{"formula": "cyclo[C(CH2CH3)CH2CH2CH2CH] adsorbed on Co/Si-terminated CoSi2(110)", "xc": "rev-vdW-DF2", "shortest C-Si distance (adsorbate C, surface Si) [Å]": 1.94, "largest C-C bond length inside the adsorbate [Å]": 1.56}
{"formula": "CHCHCHCC adsorbed on Ni-terminated δ-Ni2Si(100) (axes b < a < c) precovered with 19.1 Si per nm²", "case": "1.05 nm² cell", "xc": "rev-vdW-DF2", "remark": "the surface itself rearranges; the layer rearranges into a lower form than its reference; an adsorbed state may be short-lived", "shortest C-Si distance (adsorbate C, surface Si) [Å]": 1.85, "largest C-C bond length inside the adsorbate [Å]": 1.57, "maximum C-H bond length within the adsorbate [Å]": 1.10}
{"formula": "CH2CCH on the Ni/Si-terminated (111) surface of NiSi at an initial O coverage of 13.0 atoms nm⁻²", "case": "1.16 nm² cell", "xc": "rev-vdW-DF2", "remark": "the surface itself rearranges; the layer rearranges into a lower form than its reference; an adsorbed state may be short-lived; the layer has a lower arrangement that the search missed; may include a further rebuilding of the surface", "shortest C-Si distance (adsorbate C, surface Si) [Å]": 1.86, "shortest C-Ni distance (adsorbate C, surface Ni) [Å]": 2.09, "largest C-C bond length inside the adsorbate [Å]": 1.50}
{"formula": "pyridine adsorbed on bare Si(111), with adatoms and rest atoms (2×2)", "case": "coverage 0.65 per nm², intact", "xc": "r²SCAN+rVV10", "shortest adsorbate–surface C–Si distance [Å]": 2.04, "shortest adsorbate–surface N–Si distance [Å]": 1.81, "largest change in C–C bond distance upon adsorption [Å]": 0.098, "maximum change in C–N bond length upon adsorption [Å]": 0.073}